At the r2SCAN+rVV10 level, the ligand transfer O* + SF4 → O-SF3* + F*, which hands F to a top Zn atom (originally bonded to 3 O) on unmodified (10-10) surface of B4-type (wurtzite) ZnO (1.34 nm² supercell) shows a r(F-Zn) at the TS, bond formed of 2.69 Å, a r(S-O) at the TS, bond formed of 1.76 Å, a S-F separation at the saddle point (bond broken in the reaction) of 2.32 Å and an ω_imag at the TS, lower bound on its absolute value of 65 1/cm.